First-principles data

bare InAs(110), reaction ZnEt2 → ZnEt* + Et* (dissociative adsorption), 1.57 nm² cell
functional: r2SCAN+rVV10
d(Zn–As) at the TS (bond formed): 2.46 Å
d(C–In) at the TS (bond formed): 2.34 Å
d(Zn–C) at the TS (bond cleaved): 2.36 Å
lower bound on the TS imaginary frequency: 65 cm⁻¹